Simulation summary

orthorhombic chromium vanadate by r2SCAN+U+rVV10 → net magnetic moment μ 0.0 μ_B/atom
monoclinic lanthanum disilicate (space group C2/m, No. 12) by r2SCAN+rVV10 → net magnetic moment μ 0.0 μ_B/atom